r²SCAN, initial state alone predicts that Sr$_6$HfO$_8$ (space group Fm$\bar{3}$m, #225) (element: O) has an average O 1s binding energy in the initial-state approximation of 525.69 eV and a range of initial-state O 1s binding energies across sites of 0.06 eV.